r2SCAN+rVV10//rev-vdW-DF2 predicts that the reaction Al(N(CH3)2)(CH3)* → Al(CH3)* + N(CH3)2* on Mo(110) (remark: the same calculation in rev-vdW-DF2 missed its lab check) has an activation barrier from the adsorbed reactant of 0.32 eV.

optB88-vdW//rev-vdW-DF2 gives the reaction SiI3N(C(CH3)(NCH(CH3)2))(CH(CH3)2)* → SiI2N(C(CH3)(NCH(CH3)2))(CH(CH3)2)* + I* on Ni-terminated δ-Ni2Si(100) (axes b < a < c) (remark: the same calculation in rev-vdW-DF2 missed its lab check; a lower, chelated state may have been missed; further bonds break past the saddle) an activation barrier from the adsorbed reactant of 0.09 eV.

rev-vdW-DF2 gives the formation of Mo(NH2)(CO)2* and CO* from Mo(NH2)(CO)3* on the Mo/N-terminated (001) facet of β-phase Mo2N (remark: this method missed its lab check) an activation barrier from the adsorbed reactant of 0.25 eV.

optB88-vdW//rev-vdW-DF2 predicts that the reaction cyclo[CH(SiH3)CHCHCHCH]* → cyclo[CH(SiH2)CHCHCHCH]* + H* on Si-terminated Mo3Si(110) (remark: the same calculation in rev-vdW-DF2 missed its lab check; the top lies below the separated reactants or products) has an activation barrier from the adsorbed reactant of 0.13 eV and an energy of the transition state relative to the gas-phase reactant of -1.72 eV.

rev-vdW-DF2 predicts that the reaction Al(C2H5)2(MeCp)* → Al(C2H5)2* + (MeCp)* on Al/Sc-terminated Al3Sc(111) (remark: this method missed its lab check) has an activation barrier from the adsorbed reactant of 0.15 eV and an energy of the transition state relative to the gas-phase reactant of -1.52 eV.

optB88-vdW//rev-vdW-DF2 gives CNH2* → CNH* + H* on the Al-terminated Al3Ta(110) surface (remark: the same calculation in rev-vdW-DF2 missed its lab check) an activation barrier from the adsorbed reactant of 1.23 eV.

r2SCAN+rVV10//rev-vdW-DF2 predicts that CCHCHC(C)CC* → CCHCHC(C)C* + C* on Ir(211) (remark: the same calculation in rev-vdW-DF2 missed its lab check) has an activation barrier from the adsorbed reactant of 1.82 eV.

r2SCAN+rVV10//rev-vdW-DF2 gives SiClF2* dissociation to SiClF* and F* on NiSi(010) with mixed Ni/Si termination (indexed with b < a < c) (remark: the same calculation in rev-vdW-DF2 missed its lab check) an activation barrier from the adsorbed reactant of 0.47 eV.

rev-vdW-DF2 predicts that the dissociation step Al(CH3)(a) → Al(a) + CH3(a) on rhodium (211) (remark: this method missed its lab check) has an activation barrier from the adsorbed reactant of 0.35 eV.

rev-vdW-DF2 predicts that bond cleavage in Ta(NH)Br3* yielding TaNBr3* + H* on ε-TaN(10-11) terminated by N atoms (remark: this method missed its lab check) has an activation barrier from the adsorbed reactant of 0.60 eV.

optB88-vdW//rev-vdW-DF2 gives AlCl4* → AlCl3* + Cl* on the Al-terminated Al3Ti(110) surface (remark: the same calculation in rev-vdW-DF2 missed its lab check) an activation barrier from the adsorbed reactant of 0.01 eV.

optB88-vdW//rev-vdW-DF2 predicts that *CH3CCHCCH → *CH2CCHCCH + *H on the Al/Ir-terminated IrAl(110) facet (remark: the same calculation in rev-vdW-DF2 missed its lab check) has an activation barrier from the adsorbed reactant of 0.94 eV.

r2SCAN+rVV10//rev-vdW-DF2 gives the reaction Nb(CH3)Cl2* → Nb(CH3)Cl* + Cl* on Si-terminated NbSi2(10-12) (remark: the same calculation in rev-vdW-DF2 missed its lab check; the surface itself rearranges) an activation barrier from the adsorbed reactant of 0.71 eV.

optB88-vdW//rev-vdW-DF2 predicts that the reaction SiHN(C(CH3)(NCH3))(CH3)* → Me-amd* + SiH* on Si-terminated NiSi2(111) (Me-amd: N,N'-dimethylacetamidinate) (remark: the same calculation in rev-vdW-DF2 missed its lab check; the barrier may be too low, as DFT didn't follow the whole path) has an activation barrier from the adsorbed reactant of 0.67 eV.

rev-vdW-DF2 predicts that the reaction Ru(Cp)* → Ru* + (Cp)* on Ru/Si-terminated CsCl-type RuSi(110) (remark: this method missed its lab check) has an activation barrier from the adsorbed reactant of 1.92 eV.

rev-vdW-DF2 gives Ru(C2H5)Cl(CO)3* → RuCl(CO)3* + C2H5* on Ru(0001) (remark: this method missed its lab check; a ligand is bound by another atom than usual; only an estimate, as no saddle converged) an activation barrier from the adsorbed reactant of 1.40 eV.

RPBE//rev-vdW-DF2 predicts that the reaction Ti(C2H5)CpCl2* → TiCpCl2* + C2H5* on Al-terminated γ-TiAl(110) (remark: may include the slab's own magnetism; the program warned about an electronic state; the barrier may be far too high, as the path may not begin at the reactant's lowest pose) has an activation barrier from the adsorbed reactant of 0.92 eV.

optB88-vdW//rev-vdW-DF2 gives the dissociation step *CNH → *NH + *C on the (100) facet of CoSi terminated by both Co and Si (remark: the same calculation in rev-vdW-DF2 missed its lab check) an activation barrier from the adsorbed reactant of 1.96 eV.

RPBE//rev-vdW-DF2 gives the reaction SiH2N(CH3)2* → N(CH3)2* + SiH2* on Si-terminated PtSi(011) (axes b < a < c) an activation barrier from the adsorbed reactant of 0.54 eV.

optB88-vdW//rev-vdW-DF2 predicts that the reaction SiCH3* → CH3* + Si* on Co(0001) (remark: the same calculation in rev-vdW-DF2 missed its lab check) has an activation barrier from the adsorbed reactant of 1.37 eV.

RPBE//rev-vdW-DF2 predicts that Al(CH3CH(CH2)CH3)2(Me-amd)* → Al(CH3CH(CH2)CH3)2* + Me-amd* on the Al/Co-terminated CoAl(110) surface (Me-amd: N,N'-dimethylacetamidinate) (remark: the program warned about an electronic state; the reactant is unbound in this method, so this means little) has an activation barrier from the adsorbed reactant of 0.10 eV.

r2SCAN+rVV10//rev-vdW-DF2 gives the reaction CHNH* → HCN* + H* on N/Ti-terminated TiN(100) (remark: the same calculation in rev-vdW-DF2 missed its lab check) an activation barrier from the adsorbed reactant of 1.59 eV.

r2SCAN+rVV10//rev-vdW-DF2 gives the reaction C2H5* → C2H4* + H* on Si-terminated TaSi2(10-12) (remark: the same calculation in rev-vdW-DF2 missed its lab check) an activation barrier from the adsorbed reactant of 1.18 eV.

optB88-vdW//rev-vdW-DF2 predicts that the reaction Al(acac)(CH3)* → Al(CH3)* + acac* on Al-terminated RuAl(100) (acac: acetylacetonate) (remark: the same calculation in rev-vdW-DF2 missed its lab check) has an activation barrier from the adsorbed reactant of 2.23 eV.

rev-vdW-DF2 predicts that the reaction CH2C* → CHC* + H* on Si/Ti-terminated Ti5Si3(0001) (remark: this method missed its lab check; the program warned about an electronic state) has an activation barrier from the adsorbed reactant of 0.31 eV.

RPBE//rev-vdW-DF2 predicts that the reaction SiH2Br* → SiH2* + Br* on Si-terminated ZrSi2(021) (axes c < a < b) has an activation barrier from the adsorbed reactant of 0.63 eV.

rev-vdW-DF2 predicts that the cleavage of cyclo[CH(SiH3)CHCHCHCH]* to give C5H5* and SiH3* over Si-terminated IrSi(011) (unit cell with b < a < c) (remark: this method missed its lab check; a much lower path may exist; it probably has a faster way to split) has an activation barrier from the adsorbed reactant of 2.03 eV and an energy of the transition state relative to the gas-phase reactant of 0.33 eV.

r2SCAN+rVV10//rev-vdW-DF2 gives the elementary step CH3CCH* + * → CH3C* + CH* on Si-terminated TiSi2(111) in the C54 phase (remark: the same calculation in rev-vdW-DF2 missed its lab check) an activation barrier from the adsorbed reactant of 1.37 eV and an energy of the transition state relative to the gas-phase reactant of -1.11 eV.

optB88-vdW//rev-vdW-DF2 predicts that the reaction Mo(OH)* → Mo* + OH* on Mo/Si-terminated tetragonal MoSi2(110) (remark: the same calculation in rev-vdW-DF2 missed its lab check) has an activation barrier from the adsorbed reactant of 0.90 eV.

optB88-vdW//rev-vdW-DF2 gives the reaction SiH(CH3)3* → SiH(CH3)2* + CH3* on Ni(111) (remark: the same calculation in rev-vdW-DF2 missed its lab check; it probably has a faster way to split) an activation barrier from the adsorbed reactant of 1.34 eV and an energy of the transition state relative to the gas-phase reactant of 0.81 eV.

r2SCAN+rVV10//rev-vdW-DF2 gives the reaction Al(C2H5)3* → Al(C2H5)2* + C2H5* on Al-terminated θ-CuAl2(001) precovered with 2.2 dmap per nm² (1.83 nm² cell, dmap: 1-dimethylamino-2-propoxide) (remark: the same calculation in rev-vdW-DF2 missed its lab check on clean surfaces' barriers; the surface itself rearranges; it may split as it lands; the layer rearranges into a higher form than its reference, and a lower one may exist) an activation barrier from the adsorbed reactant of 1.37 eV.

RPBE//rev-vdW-DF2 predicts that scission of surface-bound AlH(CH3) into surface-bound AlH and CH3 on the Al/Ni termination of NiAl(110) has an activation barrier from the adsorbed reactant of 1.24 eV.